When the surface reaction cyclo[C(CHC)CH(O)CHCHCHCH](ads) → cyclo[C(CHC)CH(O)CHCCHCH](ads) + H(ads) on Ru(101̄1) is calculated with harmonic transition-state theory on RPBE//rev-vdW-DF2, the log10 of the rate constant of the forward reaction in s⁻¹ at 200 °C is 7.8, the log10 of the rate constant of the forward reaction in s⁻¹ at 300 °C is 8.7, the log10 of the rate constant of the forward reaction in s⁻¹ at 400 °C is 9.4 and the log10 of the reverse rate constant in s⁻¹ at 300 °C, per site at unit coverages is 7.1.

When zinc blende ZnO doped with 33.3% Ca on the cation sites (stress-free, one quasi-random Zn32Ca16O48 cell) is calculated with LDA (remark: not checked against measurements), the a is 4.676 Å.

We ran HSE06 on a Cl substitutional on C in 4H-SiC (4H polytype, charge +2, spin 1/2, on the hexagonal site of C, about Cs symmetry, nucleus: Si with 3 C at 1.83 Å, 1 Cl at 2.50 Å and 3 Si at 2.62 to 2.63 Å, with the most spin) and found that its site spin magnetisation (Voronoi-cell integration) is 0.316 electrons, its PAW-sphere s spin population of the atom is 0.016 electrons, its site-projected net spin of p character (PAW sphere) is 0.135 electrons and its N_d↑ − N_d↓ in the atom's PAW sphere is 0.013 electrons.

When substitutional Ni on one Si site 4.5 Å below the Si-terminated IrSi(011) surface (axes b < a < c) is calculated with rev-vdW-DF2 (remark: this method missed its lab check on pure metals), the substitution energy E_sub (Ni from FM bulk Ni, Si to bulk Si) is 2.67 eV.

When an O atom (bonded to 1 In, 1 Ga and 2 Zn; 3.98 Å from the defect) at an O vacancy holding one H (charge +1; as H on metal; the missing O was bonded to 2 Ga and 1 Zn; nearest metals Ga at 1.8 Å, Zn at 2.0 Å, Ga at 2.8 Å, Zn at 3.2 Å and In at 3.3 Å) in a-InGaZnO₄ is calculated with HSE06 on r²SCAN geometries (remark: such values missed their lab check; a learned potential made the glass), the ¹⁷O quadrupole coupling constant (C_Q) is 2.77 MHz.

When Ni(EtCp)2 adsorbed on Ni(111) is calculated with r²SCAN+rVV10//rev-vdW-DF2 (remark: the same calculation in rev-vdW-DF2 missed its lab check), the E_ad (negative = bound) is -1.93 eV and the formation energy (reference species: Ni(s), CH₄(g), H₂(g)) is 14.69 eV.

We ran HSE06 on r²SCAN geometries on a Zn atom (bonded to 4 O; 3.01 Å from the defect) at interstitial H (charge +1; as a hydroxyl; nearest metals Zn at 2.6 Å, In at 2.6 Å, In at 2.6 Å, Zn at 3.0 Å and Ga at 3.0 Å) in In-Ga-Zn oxide (amorphous, 2:1:1 metal atomic ratio) (remark: such values missed their lab check; a learned potential made the glass) and found that its nuclear quadrupole coupling constant C_Q of ⁶⁷Zn is -25.8 MHz.

We ran r²SCAN+rVV10 on m-HfO₂(1̄11), initially bare, θ(HF) = 5.3 nm⁻² (1.31 nm² cell) (remark: a rebuilt layer, which a real surface needn't reach) and found that its pre-modification mean Bader charge of surface O that becomes bonded to 2 added H is -1.25 e, its mean Bader charge of surface O bonded to 2 added H, after modification is -1.23 e, its pre-modification average O–Hf back-bond distance (bonds that remain unbroken) at surface O sites that bind 2 added H is 1.969 Å and its post-modification average O–Hf back-bond distance (unbroken bonds) at surface O sites with 2 added H is 2.243 Å.

We ran rev-vdW-DF2 on NH2 adsorbed on Rh(111) precovered with 1.9 (Cp) per nm² (1.57 nm² cell) and found that its smallest bond length between N of the adsorbate and Rh of the surface is 2.07 Å and its N-H bond length of the adsorbed species is 1.02 Å.

We ran BEEF-vdW on rev-vdW-DF2 geometries on an ordered monolayer of the amine C8H19N (R-NH2 → RNH2*, R = octyl) on bare W(110) substrate (3.54 molecules per nm², 1 per cell) (remark: this kind of calculation missed its lab check; such changes were mostly too negative) and found that its coating-induced work function change is -2.49 eV.

We ran RPBE//rev-vdW-DF2 on an adlayer of cod on Al-terminated θ-CuAl2(001) (1.46 nm² cell, cod: 1,5-cyclooctadiene) (remark: not checked against measurements) and found that its average E_ads at 0.7 adsorbates/nm², negative for exothermic adsorption is -0.29 eV and its average E_ads at 2.7 adsorbates/nm², negative for exothermic adsorption is -0.07 eV.

When the reaction H* + H* → H2(g) (recombinative desorption) at the two atoms of one dimer (Si-H and Ge-H) on H-covered pseudomorphic Si₀.₅Ge₀.₅(001)-2×1 with the in-plane lattice of Si, film strain −2.0% (2.36 nm² cell) is calculated with transition-state theory on HSE06-D3(BJ)//r²SCAN+rVV10 with a ωB97M-V cluster correction (remark: r2SCAN+rVV10 missed its lab check on barriers; a higher saddle may lie on the way; one random arrangement of the alloy; other bonds change too; the surface rearranged as it relaxed), the log k (base 10, s⁻¹), 400 °C is -4.3, the log k (base 10, s⁻¹), 600 °C is -0.2, the log k (base 10, s⁻¹), 800 °C is 2.4 and the log k (base 10, s⁻¹), 1000 °C is 4.2.

We ran PBEsol on the band of the scissor of NH2 bonded to Si (2 modes per cell) at the reacting site before the step N-H* + SiMe2(NMe2)2 → N-SiMe2(NMe2)* + HNMe2 on β-Si₃N₄(0001) surface terminated with 6.0 NH₂ and 6.0 NH per nm² (1.5 nm² cell) (remark: not checked against measurements) and found that its infrared band strength per cell for out-of-plane polarisation is 59 km/mol.

When *CH₃N(CH)CH₃ → *CH₃N(C)CH₃ + *H over Co(0001) is calculated with rev-vdW-DF2, the d(C–H) at the transition state for the bond being cleaved is 1.40 Å, the transition-state imaginary-mode wavenumber with immobile slab atoms, sign dropped is 379 cm-1 and the Bader charge on the adsorbate in the transition state (net) is -0.25 e.

We ran scalar-relativistic r²SCAN on a single gas-phase pair of neutral O and Sn atoms (lowest electronic state found, classical scattering by the repulsive part of the potential, by centre-of-mass energy) (remark: not checked against measurements) and found that its MTCS at 100 eV is 3.07 Å², its MTCS at 300 eV is 1.80 Å², its MTCS at 1000 eV is 0.889 Å² and its MTCS at 3000 eV is 0.405 Å².

We ran PBE0-D3(BJ)//ωB97X-D3(BJ) on the gas-phase ion-pair formation e⁻ + SiH3(CH2tBu) → SiH3⁻ + CH2tBu⁺ (rearranged) + e⁻ (remark: not checked against measurements) and found that its thermochemical threshold at 0 K is 8.57 eV.

When the (111) CTB in InSb (F4̄3m, #216) (a rotation twin, under 2% tensile biaxial strain in the plane, repeated every 34 Å) is calculated with r²SCAN (remark: not checked against measurements), the calculated band-gap shrinkage is 0.160 eV, the ΔE_v relative to the perfect crystal is 0.152 eV and the E_CBM − E_CBM(perfect crystal) is -0.008 eV.

When interstitial O in amorphous In-Ga oxide (In:Ga = 1:1) (at a site where it rests at charge 0 as a peroxide ion, with O bonded to In at 2.24 Å, In at 2.39 Å, In at 2.63 Å, and O bonded to In at 2.13 Å, In at 2.17 Å, Ga at 2.34 Å) is calculated with HISS (remark: a learned potential made the glass; not checked against measurements, and a related check on crystals missed; a single hole may be bound too weakly; one site in one model; a lower form of another sort isn't counted), the effective U of the defect is -1.34 eV.

We ran r²SCAN+rVV10 on Hf₀.₅Zr₀.₅O₂:Ge (polar orthorhombic, Pca2_1) with Ge on 6.25% of cation sites and 1.56% of O sites vacant, the vacancies uncompensated (stress-free, one quasi-random Hf15Zr15Ge2O63 cell, uniform polarization reversal through the tetragonal structure) (remark: not checked against measurements; the tetragonal structure is distorted) and found that its ferroelectric switching barrier is 37.0 meV per formula unit, its energy of the switched state relative to the initial state, with the dopant sites unchanged is 23.1 meV per formula unit and its switched charge density along c divided by two (P_s) is 43.8 μC/cm2.

We ran transition-state theory on HSE06-D3(BJ)//r²SCAN+rVV10 on the ligand transfer F* + AlCl3 → Cl* + AlFCl2, which hands Cl to a top Zr atom (originally bonded to 5 F and 3 O) on fluorinated monoclinic ZrO2(-111), with 18.0 F per nm² (1.33 nm² cell) (remark: r2SCAN+rVV10 missed its lab check on barriers; a higher saddle may lie on the way; the products lie above the transition state; the starting site has a lower form; the surface is metastable, as it has a lower form) and found that its log10 of the rate coefficient in s⁻¹ for crossing the activation barrier from the adsorbed state, 150 °C is 3.2, its log10 of the rate coefficient in s⁻¹ for crossing the activation barrier from the adsorbed state, 250 °C is 4.9 and its log10 of the rate coefficient in s⁻¹ for crossing the activation barrier from the adsorbed state, 350 °C is 6.1.

When interstitial H in TiAlN2 (I41/amd) (another low site, H next to 1 N, 0.90 Å from the nearest ideal N site) is calculated with PBEsol on rescaled r²SCAN geometries (remark: not checked against measurements), the relative energy (above r2SCAN's most stable site, which has H next to 2 Ti and 4 N and 2 Al; without zero-point energy) is 0.04 eV.

We ran B3LYP-D4/C-PCM on the first transition state in the aqueous cleavage of the Si-Si bond of Si(SiH3)2(OH)-SiH3 (a cluster model of silicon) by HF (1 further explicit water, etchant at 1 mol/L, associative path; at this point: Si-F forms and H transfer) and found that its Si–Si(leaving group) distance is 2.339 Å, its magnitude of the unstable-mode frequency is 202 cm-1, its interatomic distance r(Si-F) for the developing bond is 2.235 Å and its angle between the incoming and leaving groups at the reaction center is 79 degrees.

When wurtzite Ga₀.₇₅Sc₀.₂₅N with oxygen substituted on 6.25% of anion sites and a compensating cation-vacancy concentration of 2.08% of cation sites (stress-free, one quasi-random Ga35Sc12N45O3 cell, lowest unconstrained path found for polarization reversal in 48 formula units) is calculated with LDA (remark: not checked against measurements), the ferroelectric switching barrier is 92.7 meV per formula unit.

When an O atom (bonded to 3 In and 1 Ga; 3.48 Å from the defect) at an O vacancy holding one H (charge +1; as H on metal; the missing O was bonded to 4 In; nearest metals In at 2.2 Å, In at 2.2 Å, In at 2.5 Å, In at 3.1 Å and Zn at 3.4 Å) in In-Ga-Zn oxide (amorphous, 10:1:1 metal atomic ratio) is calculated with r²SCAN (remark: not checked against measurements; a learned potential made the glass; without the cell's charged background, about 0.2 eV higher per unit of positive charge; with the core hole its sign may differ), the O 1s XPS binding energy shift (initial-state approximation) referenced to the mean of all O sites in the defect-free film is -0.20 eV and the defect-induced initial-state shift in the O 1s binding energy of the same atom is 0.01 eV.